O-back-bonded Si dangling bond (two Si neighbours plus one O) near SiO2 on Si(001), model 3, 0.7 Å into the Si from interface 2, total charge -1, reaction: Si-H → bare Si + H in a nearby bond by r2SCAN (remark: one path at one site in one model; more than one step, with one saddle converged; the same calculation in HSE06 missed its lab check) → energy of the transition state relative to the neutral passivated site alone and an electron at the conduction edge of Si 3.11 eV